| compound | symmetry | system | method | remark | ΔHf [eV/atom] |
|---|---|---|---|---|---|
| Zr4Ta2Si5 | C2/m, #12 | - | BEEF-vdW | - | -0.36 |
| Ti5Ru4Rh | P4/mmm, #123 | - | r²SCAN | - | -0.84 |
| TiPdNiGa | F-43m, #216 | - | HSE06 | doubtful: it includes the strain energy of another functional's geometry | -0.65 |
| Ti2VC | P63/mmc | - | vdW-DF3-opt2 | doubtful: it includes the strain energy of another functional's geometry | -0.35 |
| La2Zn3Ga2 | C2/m, #12 | - | HSE06 | - | -0.51 |
| Nb4Mo3Cr | P4/mmm, #123 | - | HSE06 | doubtful: it includes the strain energy of another functional's geometry | 0.05 |
| LaYSbBi | R3m, #160 | - | HSE06 | - | -1.34 |
| Sc5In2Al | I4/mmm | - | r²SCAN | - | -0.39 |
| Pt2AgIrCu4Al12 | Cm, #8 | - | HSE06 | - | -0.53 |
| Mg6RhAg | I4/mmm, #139 | - | rev-vdW-DF2 | doubtful: it includes the strain energy of another functional's geometry | -0.15 |
| RbCuZnS2 | Cmme, #67 | - | HSE06 | - | -0.90 |
| Ru4CuAl5 | P4/mmm, #123 | - | HSE06 | doubtful: it includes the strain energy of another functional's geometry | -0.77 |
| pentavanadium octasulfide | C2/m, #12 | - | PET-OMat-S (machine-learned potential) | - | -0.95 |
| NaLiCuAs | Ama2, #40 | - | PET-MAD-S 1.6 (machine-learned potential) | - | -0.49 |
| SnTiNb2S8 | C2, #5 | 2D slab, 1L | LDA | doubtful: it includes the strain energy of another functional's geometry | -1.04 |
| BaSrMg2In6 | C222, #21 | - | PBEsol | - | -0.38 |